When Se2Te (space group No. 12) ([001] axis strained uniaxially by +1%) is calculated with optPBE-vdW, the volume is 29.1 Å³ per atom.
When ordered InAs0.5P0.25Sb0.25 (space group No. 82) is calculated with SG4, the volume is 28.9 Å³ per atom.